DFT results

1. Ca₂FN (No. 227), (001) surface, slab thickness = 9.9 Å: PBEsol+D3(BJ) electron affinity χ 0.5 eV
2. BiO₄V (No. 5), (100) surface, slab thickness = 6.3 Å: PBEsol electron affinity χ 4.9 eV
3. CdF₆Hf (No. 225), (001) surface, slab thickness = 12.6 Å: r2SCAN+D3(BJ)-ATM electron affinity χ 3.9 eV
4. MgZn2O3 (Cc), (010) surface, 9.6 Å film: HSE06 electron affinity χ 3.2 eV
5. Hg₃SSe₂ (No. 9), (010) surface, slab thickness = 19.3 Å: HSE06 electron affinity χ 5.1 eV
6. Bi2Se2Te, sheet: rMGGAC (remark: doubtful) electron affinity χ 4.2 eV
7. Hg₂Te₃Zn (No. 9), (010) surface, slab thickness = 13.5 Å: PBEsol electron affinity χ 4.3 eV
8. AlCuSSe (No. 9), (010) surface, slab thickness = 3.8 Å: HLE16 electron affinity χ 4.0 eV